Calculated properties

Within HSE06 ΔSCF, an O atom (bonded to 2 Si at 1.61 to 1.64 Å with an angle of 141°; 4.1 Å from the defect's centre; 0.8 Å into the amorphous SiO2 from the Si0.75Ge0.25/SiO2 interface at the channel's lower face) at a Si dangling bond (backed by two Ge and one Si) with added Cl (charge 0; 0.1 Å into the Si0.75Ge0.25 from the Si0.75Ge0.25/SiO2 interface at the channel's lower face) in a stack of HfO2/SiO2 on Si0.75Ge0.25(001) pseudomorphically strained to Si (remark: atoms' shifts narrowly missed their lab check; one small model of the interface; the alloy is an ordered stand-in) is found to have an O 1s binding energy shift with respect to the same atom without the defect of 0.10 eV.
Within HSE06 ΔSCF on r2SCAN geometries, an O atom (neighbours Zn at 1.92 Å (which has 4 O), In at 2.04 Å (5 O), In at 2.13 Å (6 O); 3.05 Å from the defect) at an O vacancy holding one H (charge -1; as H on metal; the missing O was bonded to 3 In and 1 Zn; nearest metals In at 1.8 Å, In at 2.3 Å, Zn at 2.7 Å, In at 3.7 Å and In at 3.8 Å) in a-InZnO (In:Zn = 2:1) (remark: not checked against measurements; a learned potential made the glass; it may ionize in a larger cell; metals trap two of the electrons, and in HSE06 such forms are almost never as stable as charge +1; without the cell's charged background, about 0.2 eV higher per unit of positive charge) is found to have an oxygen 1s core-level binding energy minus its mean value in the film without defects of -1.06 eV.
An O atom (bonded to C, and to Pt of the surface) of intact adsorbed HCOOH on clean Pt(111) surface (surface coverage 0.94 nm⁻²) was studied in PBEsol ΔSCF on r2SCAN+rVV10 geometries (remark: not checked against measurements), where its O 1s binding energy shift relative to O bonded to C in gas-phase HCOOH (work function of the adsorbate-free surface added) equals -1.18 eV.
Within PBEsol ΔSCF on HSE06 geometries, an O atom (bonded to 1 H at 0.97 Å, 1 Ga at 2.08 Å, 1 Zn at 2.23 Å and 1 In at 2.26 Å; bonded to the added H; 0.9 Å into the amorphous InGaZnO4 from the interface) at an O vacancy with added H and F (charge +2; 0.6 Å into the amorphous InGaZnO4 from the interface) in a stack of a-Al2O3/a-InGaZnO4 stack (remark: atoms' shifts narrowly missed their lab check; one small model of the interface; includes a wider rearrangement of the stack; an unsure alignment) is found to have an O 1s binding energy shift with respect to the same atom without the defect of 2.09 eV, an initial-state contribution to the O 1s core-level shift relative to the same atom without the defect of 1.44 eV and a final-state (screening) contribution to the O 1s binding energy shift relative to the same atom in the defect-free structure of 0.65 eV.
Within HSE06 ΔSCF on r2SCAN geometries, Cl on O's site next to Si on Zr's site in monoclinic ZrO2 in P21/c (charge +1, on the O site with 3 Zr at 2.05 to 2.16 Å, atom: O with 1 Si at 1.71 Å and 3 Zr at 2.14 to 2.32 Å, 1.7 Å from the defect) (remark: such values missed their lab check) is found to have an O 1s binding energy shift with respect to the corresponding site in the pristine bulk of 1.05 eV and an O 1s core-level binding energy shift relative to the average over O sites in the perfect crystal of 1.30 eV.
An O atom (bonded to 4 Hf at 2.08 to 2.41 Å; 4.6 Å from the defect's centre; 5.2 Å into the amorphous HfO2 from the other interface) at an O vacancy (charge +2; 4.2 Å into the amorphous HfO2 from the interface) in a stack of 1L WS2 covered by amorphous HfO2 was studied in r2SCAN ΔSCF on HSE06+D3(BJ) geometries (remark: atoms' shifts narrowly missed their lab check; one small model of the interface), where its O 1s binding energy shift with respect to the same atom without the defect equals 0.50 eV.
Within r2SCAN ΔSCF on HSE06 geometries, an added O atom (bonded to 1 H at 0.96 Å and 1 Si at 1.69 Å with an angle of 110°; 0.9 Å into the Si from the interface) at a regular Si-Si bond with added H and OH (charge 0; 1.0 Å into the Si from the interface) in a stack of nitrided SiO2 on Si(001) (remark: atoms' shifts narrowly missed their lab check; one small model of the interface; includes this model's interface dipole) is found to have an O 1s core-electron binding energy shift (ΔCEBE), zeroed at the interior average of the amorphous SiO2 film without the defect of -0.39 eV.
An O atom (in HO4Ru; bonded to Ru, and to Si of the surface; O-Ru 1.99 Å, O-surface Si 1.63 Å) of reacted RuO4 (split into HO3Ru (with H from the slab, on Si) and O (on Si)) on Si(110) with a full monolayer of H, one bound to each top Si atom (surface coverage 0.80 nm⁻²) was studied in PBEsol ΔSCF on r2SCAN+rVV10 geometries (remark: not checked against measurements; other products may be lower), where its O 1s BE shift (reference: O attached to Ru in RuO4 vapor) equals -5.47 eV.
Within HSE06 ΔSCF on r2SCAN+rVV10 geometries, a surface O atom (bonded to 2 La, and to C of the adsorbate; 1.2 Å above the adsorbate-free surface's top heavy atom) beside reacted hexafluorobutadiene (split into 3 × F (on La) and C4F3 (on La and O)) on bare hexagonal La2O3(0001) surface (surface coverage 0.83 nm⁻²) (remark: its lab check passed, but had no case like this; the substrate's O line converged slowly; other products may be lower; a little less sure, as it converged slowly) is found to have an oxygen 1s core-electron binding energy shift (ΔCEBE) from the same level in the substrate of 3.62 eV.
Within r2SCAN ΔSCF on r2SCAN+rVV10 geometries, an O atom (in CH3O; bonded to C, and to Ga of the surface) of the adsorbed product of the step MeOH → OMe* + H* (MeOH dissociates at a bond to H) on bare GaAs(110) surface (surface coverage 0.74 nm⁻²) (remark: not checked against measurements; the product may have lower forms) is found to have an O 1s XPS chemical shift referenced to gaseous methanol (O bonded to H and C) of -3.98 eV, an initial-state part of the O 1s shift (relative to O bonded to H and C in gaseous MeOH) of -0.60 eV and a final-state (screening) part of the O 1s shift (relative to O bonded to H and C in gaseous MeOH) of -3.38 eV.
An O atom (of a hydroxyl; neighbours Ga at 2.02 Å (which has 5 O), In at 2.17 Å (6 O), Zn at 2.23 Å (4 O); H at 0.969 Å; 0.97 Å from the defect) at interstitial H (charge -1; as a hydroxyl; nearest metals Ga at 2.5 Å, Zn at 2.7 Å, In at 2.7 Å, Ga at 3.0 Å and In at 3.0 Å) in amorphous oxide with a metal composition of In:Ga:Zn = 1:4:1 was studied in LAK ΔSCF on r2SCAN geometries (remark: a learned potential made the glass; it may ionize in a larger cell; metals trap two of the electrons, and in HSE06 such forms are almost never as stable as charge +1; includes a lasting rearrangement of the glass; without the cell's charged background, about 0.2 eV higher per unit of positive charge), where its oxygen 1s core-level binding energy minus its mean value in the film without defects equals 1.64 eV.
Within r2SCAN ΔSCF, an O atom (neighbours In at 2.08 Å (which has 3 O), In at 2.12 Å (5 O), In at 2.26 Å (5 O), In at 2.52 Å (6 O); 2.87 Å from the defect) at an O vacancy (charge 0; the missing O was bonded to 4 In; nearest metals In at 1.4 Å, In at 2.1 Å, In at 2.2 Å, In at 2.5 Å and In at 3.8 Å) in amorphous oxide with a metal composition of In:Ga:Zn = 10:1:1 (remark: not checked against measurements; a learned potential made the glass; it may ionize in a larger cell) is found to have an oxygen 1s core-level binding energy minus its mean value in the film without defects of -0.38 eV.
An O atom (bonded to H and C, and to Si of the surface) of intact adsorbed EtOH on bare Si0.5Ge0.5(100), with buckled dimers (p(2×2)) (coverage 0.82 per nm²) was studied in r2SCAN ΔSCF on r2SCAN+rVV10 geometries (remark: not checked against measurements; one random arrangement of the alloy), where its O 1s core-electron binding-energy shift with respect to O bonded to H and C in gaseous C2H5OH equals 0.83 eV, its initial-state part of the O 1s shift (relative to O bonded to H and C in gaseous EtOH) equals 3.75 eV and its final-state (screening) part of the O 1s shift (relative to O bonded to H and C in gaseous EtOH) equals -2.92 eV.
The Nb-O pair (Nb_Hf–O_i) in m-hafnium dioxide (charge -1, atom: O with 1 Nb at 2.00 Å, 2 Hf at 2.17 to 2.23 Å and 5 O at 2.28 to 2.57 Å, part of the defect) was studied in r2SCAN ΔSCF (remark: such values missed their lab check), where its O 1s core-level binding energy shift relative to the average over O sites in the perfect crystal equals -0.96 eV, its O 1s BE shift due to initial-state effects, relative to the pristine bulk value averaged over O sites equals -0.55 eV and its final-state relaxation contribution to the O 1s BE shift from the perfect-lattice O site average equals -0.41 eV.
An O atom (neighbours Ga at 1.91 Å (which has 5 O), Ga at 1.96 Å (5 O), Ga at 1.99 Å (5 O); 2.78 Å from the defect) at interstitial H (charge -1; as H on metal; nearest metals Ga at 1.5 Å, Ga at 2.5 Å, Ga at 2.8 Å, Ga at 3.0 Å and Ga at 3.2 Å) in amorphous form of Ga2O3 was studied in r2SCAN ΔSCF (remark: not checked against measurements; a learned potential made the glass; usually not the lowest form at this charge; includes a lasting rearrangement of the glass; without the cell's charged background, about 0.2 eV higher per unit of positive charge), where its oxygen 1s core-level binding energy minus its mean value in the film without defects equals -0.93 eV.
An O atom (bonded to 2 Si at 1.64 to 1.68 Å with an angle of 140°; 5.8 Å from the defect's centre; 0.1 Å into the Si from the Si/SiO2 interface at the channel's upper face) at interstitial H (charge -1; 1.4 Å into the amorphous SiO2 from the Si/SiO2 interface at the channel's upper face) in a stack of HfO2/SiO2 (IL)/Si(001) was studied in PBEsol ΔSCF on HSE06 geometries (remark: atoms' shifts narrowly missed their lab check; one small model of the interface; includes this model's interface dipole), where its ΔE_B(O 1s) relative to the average inside the defect-free amorphous SiO2 on the upper channel surface equals -1.29 eV, its ground-state part of the O 1s core-level binding-energy shift vs. the average line in defect-free a-SiO2 on the channel's upper face equals -0.22 eV and its final-state contribution to the O 1s core-level shift, referenced to the mean line in the defect-free amorphous SiO2 on the channel's upper face equals -1.07 eV.
Within PBEsol ΔSCF on HSE06 geometries, an added O atom (bonded to 1 Al at 1.72 Å and 1 Ga at 1.81 Å with an angle of 137°; 0.7 Å into the In0.5Ga0.5As from the interface) at an As dangling bond (backed by one Al, one Ga and one In) with O in place of the As (charge 0; 0.7 Å into the In0.5Ga0.5As from the interface) in a stack of Al2O3 on In0.5Ga0.5As(001) (As-term.) (remark: atoms' shifts narrowly missed their lab check; one small model of the interface; the alloy is an ordered stand-in; includes this model's interface dipole) is found to have an O 1s core-electron binding energy shift (ΔCEBE), zeroed at the interior average of the amorphous Al2O3 film without the defect of -2.50 eV, an initial-state (IS) core-level shift ΔE_IS of O 1s, with the mean binding energy inside the defect-free amorphous Al2O3 taken as zero of -1.39 eV and a final-state shift ΔE_FS(O 1s) vs. the mean line inside a-Al2O3 without the defect of -1.11 eV.
Within r2SCAN ΔSCF, an O atom (neighbours In at 2.04 Å (which has 6 O), In at 2.07 Å (5 O), In at 2.18 Å (6 O)) in amorphous In-Ga-Zn oxide (In:Ga:Zn = 4:1:1) (defect-free, quenched sample 6) (remark: not checked against measurements; a learned potential made the glass) is found to have an oxygen 1s core-level binding energy minus its mean value in the film without defects of -0.32 eV.
An O atom (bonded to 1 H at 0.96 Å and 1 Si at 1.65 Å with an angle of 115°; bonded to the added H; 1.3 Å into the amorphous SiO2 from the interface) at interstitial H (charge +1; 2.1 Å into the amorphous SiO2 from the interface) in a stack of o-Hf0.5Zr0.5O2(100)/a-SiO2 heterostructure was studied in PBEsol ΔSCF on HSE06 geometries (remark: atoms' shifts narrowly missed their lab check; one small model of the interface; the alloy is an ordered stand-in; includes this model's interface dipole), where its O 1s CLS referenced to the mean line inside the orthorhombic Hf0.5Zr0.5O2 without the defect equals 2.03 eV, its O 1s initial-state shift relative to the mean line in orthorhombic-phase Hf0.5Zr0.5O2 without the defect equals 0.43 eV and its final-state relaxation contribution to the O 1s binding energy shift relative to the average for atoms inside pristine orthorhombic Hf0.5Zr0.5O2 equals 1.60 eV.
Within HSE06 ΔSCF on r2SCAN geometries, an O atom (neighbours Zn at 1.87 Å (which has 4 O), Zn at 1.88 Å (4 O), Zn at 1.93 Å (4 O); 2.94 Å from the defect) at an O vacancy (charge 0; the missing O was bonded to 2 In and 1 Zn; nearest metals In at 2.0 Å, In at 2.1 Å, Zn at 2.6 Å, Zn at 2.8 Å and Zn at 3.4 Å) in a-InZnO (In:Zn = 1:3) (remark: not checked against measurements; a learned potential made the glass; it may ionize in a larger cell) is found to have an oxygen 1s core-level binding energy minus its mean value in the film without defects of -0.53 eV.
An O atom (neighbours Zn at 1.92 Å (which has 4 O), In at 2.16 Å (5 O), Zn at 2.29 Å (5 O), In at 2.30 Å (6 O); 3.09 Å from the defect) at an O vacancy holding one H (charge +1; as H on metal; the missing O was bonded to 1 In, 1 Ga and 2 Zn; nearest metals Ga at 1.8 Å, Zn at 2.2 Å, In at 2.5 Å, Zn at 2.9 Å and Ga at 3.2 Å) in amorphous In-Ga-Zn oxide (In:Ga:Zn = 1:1:2) was studied in LAK ΔSCF on r2SCAN geometries (remark: not checked against measurements; a learned potential made the glass; without the cell's charged background, about 0.2 eV higher per unit of positive charge), where its oxygen 1s core-level binding energy minus its mean value in the film without defects equals -0.51 eV.
An O atom (neighbours Zn at 1.90 Å (which has 4 O), Zn at 1.96 Å (4 O), Zn at 2.03 Å (3 O), Zn at 2.20 Å (4 O); 2.67 Å from the defect) at an O vacancy with one H 2.8 Å away (charge -1; as H on metal; the missing O was bonded to 3 Ga; the metals nearest to the vacant site are Ga at 1.5 Å, Ga at 1.6 Å, Ga at 2.5 Å, Zn at 3.3 Å and Zn at 3.7 Å) in amorphous Ga-Zn oxide (Ga:Zn = 1:2) was studied in r2SCAN ΔSCF (remark: not checked against measurements; a learned potential made the glass; metals trap two of the electrons, and in HSE06 such forms are almost never as stable as charge +1; without the cell's charged background, about 0.2 eV higher per unit of positive charge), where its oxygen 1s core-level binding energy minus its mean value in the film without defects equals -0.49 eV.
An O atom (bonded to 2 Al at 1.72 to 1.86 Å and 1 La at 2.29 Å; bonded to the added La; 3.5 Å into the amorphous Al2O3 from the electrode's outer plane) at La on Al's site (2.4 Å into the amorphous Al2O3 from the electrode's outer plane) in a stack of Mo(110)/a-Al2O3/Mo(110) stack with 6.2 extra O atoms per nm² was studied in PBEsol ΔSCF on r2SCAN geometries (remark: atoms' shifts narrowly missed their lab check; one small model of the interface; the stack has a lower, rebuilt form), where its O 1s binding energy shift with respect to the same atom without the defect equals -0.59 eV, its initial-state contribution to the O 1s core-level shift relative to the same atom without the defect equals -0.36 eV and its final-state (screening) contribution to the O 1s binding energy shift relative to the same atom in the defect-free structure equals -0.23 eV.
B on N's site next to O on N's site in h-BN in P63/mmc (at the measured lattice, charge +1, atom: O with 3 B at 1.46 to 1.52 Å, part of the defect) was studied in HSE06 ΔSCF on r2SCAN geometries (remark: such values missed their lab check), where its O 1s core-level shift with respect to O_N in the +1 charge state equals -0.34 eV.
Within LAK ΔSCF on r2SCAN geometries, an O atom (bonded to 2 Ti at 2.14 to 2.33 Å and 3 Zr at 2.22 to 2.37 Å; 2.4 Å from the defect's centre; 1.5 Å outside the electrode's outer plane that the polarization points towards) at a Ti vacancy (in the electrode's outer plane that the polarization points towards) in a stack of TiN(111)/o-Hf0.5Zr0.5O2/TiN(111) capacitor (remark: atoms' shifts narrowly missed their lab check; one small model of the interface; atoms move off their sites; the stack's own moments are left out; the shift's zero is unsure by a few tenths of an eV) is found to have an O 1s CLS referenced to the mean line 3 to 5.5 Å from the electrode in the orthorhombic Hf0.5Zr0.5O2 without the defect of -0.26 eV.
An O atom (bonded to 1 Si at 1.59 Å and 1 Ga at 1.79 Å with an angle of 129°; 3.7 Å from the defect's centre; 0.9 Å into the amorphous SiO2 from the interface at the Ga face (0001) of GaN) at an N vacancy with added F (charge 0; 0.2 Å into the GaN from the interface at the Ga face (0001) of GaN) in a stack of SiO2/GaN structure with polar interfaces was studied in r2SCAN ΔSCF on HSE06 geometries (remark: atoms' shifts narrowly missed their lab check; one small model of the interface), where its O 1s binding energy shift with respect to the same atom without the defect equals -0.76 eV.
An O atom (of a hydroxyl; neighbours Zn at 1.91 Å (which has 4 O), Zn at 2.01 Å (4 O), Zn at 2.09 Å (5 O); H at 0.993 Å; 0.99 Å from the defect) at interstitial H (charge +1; as a hydroxyl; nearest metals Ga at 2.3 Å, Zn at 2.4 Å, Zn at 2.4 Å, Ga at 2.7 Å and Zn at 2.7 Å) in amorphous oxide with a metal composition of In:Ga:Zn = 1:3:2 was studied in r2SCAN ΔSCF (remark: a learned potential made the glass; without the cell's charged background, about 0.2 eV higher per unit of positive charge), where its oxygen 1s core-level binding energy minus its mean value in the film without defects equals 0.58 eV.
The La-H pair (La_Zr–H_i) in ordered Hf0.5Zr0.5O2 in Pc (polar orthorhombic phase, Hf and Zr in alternate (001) planes, charge 0, atom: O with 1 Hf at 2.02 Å, 1 Zr at 2.07 Å and 1 La at 2.21 Å, 2.2 Å from the defect) was studied in r2SCAN ΔSCF (remark: such values missed their lab check), where its O 1s binding energy shift with respect to the corresponding site in the pristine bulk equals -0.26 eV, its O 1s core-level binding energy shift relative to the average over O sites in the perfect crystal equals -0.48 eV, its O 1s initial-state CLS vs. the equivalent site in defect-free bulk equals -0.34 eV and its final-state contribution to the O 1s core-level shift relative to the same site in the perfect crystal equals 0.08 eV.
An O atom (bonded to C, and to Al of the surface) of intact adsorbed acetylacetone (enol) on AlN(0001) with 75% F coverage relative to the top-layer Al sites (surface coverage 1.00 nm⁻²) was studied in HSE06 ΔSCF on r2SCAN+rVV10 geometries (remark: not checked against measurements; the slab has an unscreened polarization field; a bond of the surface opens), where its core-level shift (CLS) of O 1s with respect to O bound to C in the free acetylacetone molecule equals 1.42 eV.
Within r2SCAN ΔSCF on r2SCAN+rVV10 geometries, an O atom (bonded to Mo, and to Ga of the surface) of intact adsorbed MoO2Cl2 on bare In0.5Ga0.5As(110) surface (surface coverage 0.69 nm⁻²) (remark: not checked against measurements; the alloy is an ordered stand-in; less sure, as electrons probably drifted into a level that the hole pulls down) is found to have an O 1s BE shift (reference: O attached to Mo in MoO2Cl2 vapor) of -2.51 eV and an O 1s BE shift due to final-state effects, referenced to O bound to Mo in MoO2Cl2 vapor of -2.46 eV.
Within r2SCAN ΔSCF, a substitutional Zn impurity at the Ti site (Zn_Ti) in anatase (titania) (charge 0, atom: O with 1 O at 1.52 Å and 2 Ti at 1.95 to 1.99 Å, 2.6 Å from the defect) (remark: such values missed their lab check; metastable, as the same atoms form a lower defect) is found to have an E_B(O 1s) − E_B(O 1s, perfect crystal) of 2.48 eV, an O 1s initial-state CLS vs. defect-free bulk of 2.20 eV and a ΔE_B(O 1s) due to final-state effects (vs. the pristine host) of 0.28 eV.
Within HSE06 ΔSCF on r2SCAN+rVV10 geometries, an O atom (bonded to C) of intact adsorbed CoCp(CO)2 on bare GaN(10-10) surface (surface coverage 1.01 nm⁻²) (remark: not checked against measurements) is found to have a core-level O 1s binding-energy shift (relative to O bonded to C in gaseous CoCp(CO)2) of -0.76 eV.